DFT results

According to r2SCAN meta-GGA, EuPtAlSn (space group Cmc21, no. 36) has a volume of 22.2 Å³ per atom.

At the r2SCAN meta-GGA level, TiOBr (space group Pmmn, no. 59) shows a maximum local magnetic moment of 0.66 Bohr magnetons, a saturation magnetic polarisation J_s of 0.00 T and an energy change from FM to the most stable non-FM ordering of -12 meV per magnetic atom.